Computed values

ωB97M-V//r²SCAN+rVV10 gives CO on OH/H-terminated GaN(10-10), one OH per top Ga and one H per top N (coverage 1.01 per nm², reacted: CHO2 (with OH from the surface, on Ga)) (remark: not checked against measurements; other products may be lower) an adsorption energy with surface reaction, referenced to the gas-phase molecule (exothermic negative) of 0.06 eV.

r²SCAN ΔSCF on r²SCAN+rVV10 geometries predicts that an O atom (bonded to H and P; donating an H bond to O; one of 2 alike) of intact adsorbed BuPO3H2 on monoclinic ZrO2(-111) hydroxylated to 4.5 bridged OH groups/nm² (areal coverage of 0.75 per square nanometer) (remark: not checked against measurements; at best metastable, as a reacted form is lower) has a core-level O 1s binding-energy shift (relative to O bonded to H and P in gaseous BuPO3H2) of -2.15 eV, an initial-state part of the O 1s shift (relative to O bonded to H and P in gaseous BuPO3H2) of -0.59 eV and a final-state (screening) part of the O 1s shift (relative to O bonded to H and P in gaseous BuPO3H2) of -1.56 eV.